DFT (r2SCAN) predicts that InGaAl6As6BiSb [Cm] has an energy of mixing from In2Al6As6BiSb and Ga2Al6As6BiSb in the Cm structure of -0.697 meV/atom.